compound; symmetry; system; functional; remark; result
BeZn3S4; R3m; interstitial chlorine atom; r2SCAN, against HSE06's band edges; -; "donor transition level below the conduction band minimum 2.51 eV; acceptor level above the VBM 1.41 eV; deepest defect level measured from the nearest band edge 1.41 eV"
ZrCuTlSe3; Cmcm; -; r2SCAN; -; "mass per unit volume 6.84 g/cm^3; formation energy with respect to competing phases -20 meV per atom; cohesive energy (E_coh) 4.24 eV per atom"
Ag2P2O7; C2/m; -; r2SCAN; -; "mass per unit volume 4.65 g/cm^3; formation energy with respect to competing phases 9 meV per atom; cohesive energy (E_coh) 4.51 eV per atom"
WBe8Sn3Si4As16; I-4; -; HSE06; -; theoretical energy band gap 1.20 eV
TaSeS; P3m1; -; optB88-vdW; -; "sliding energy barrier 2.47 meV/Å²; energy barrier for interlayer sliding at the more resistant gap if two exist 2.47 meV/Å²"
SnGa2MgN4; Pmn2_1; -; r2SCAN; -; magnetic moment 0.00 μB/atom
Pd7Ta; C2/m; -; r2SCAN; -; theoretical energy band gap 0.00 eV
Sc2Te5O13; P-1; -; G0W0 from r2SCAN; -; offset of the lowest direct bandgap above the fundamental bandgap in one-shot GW before excitonic corrections 0.21 eV
Y5SnSe5; C2/m; (010) surface; r2SCAN; on (010), N next to Y, H to Sn and Y; "DFT-r2SCAN reaction barrier for NH3 dissociation from the adsorbed molecular precursor 1.31 eV; r2SCAN activation energy for NH3 dissociation from the gas phase 0.22 eV; adsorption energy ΔE_ads of NH3 dissociated into neighboring fragments, calculated with r2SCAN -0.27 eV; r²SCAN transition state energy for dissociative chemisorption of NH3 0.219 eV"
Si2BAs; I-42d; -; r2SCAN+rVV10; -; heat of formation -0.10 eV per atom
Fe3AlSi2; P4/mmm; -; PBEsol; -; volume 10.6 Å³ per atom
Ga2GeI8; C2/m; -; r2SCAN+rVV10; -; "mass per unit volume 4.62 g/cm^3; formation energy with respect to competing phases 11 meV per atom; cohesive energy (E_coh) 2.43 eV per atom"
CuNbS2; P63/mmc; -; HSE06; -; "theoretical direct band gap 1.38 eV; theoretical band gap including spin-orbit coupling 0.43 eV"
Ni2La3Si3; Cmcm; -; r2SCAN; -; "mass per unit volume 5.86 g/cm^3; formation energy with respect to competing phases 33 meV per atom; cohesive energy (E_coh) 5.13 eV per atom; N(E_F) 0.53 per eV per atom"
fcc Ni(1 1 1); -; -; r2SCAN; -; r2SCAN molecular adsorption energy of H2O -0.37 eV
LiGe3AsTe5; R3m; -; the study of doping limits (r2SCAN+rVV10, against HSE06's band edges); -; "E_CBM − E_pin for n-type doping 1.07 eV; p-type dopability limit above the valence band edge 0.22 eV"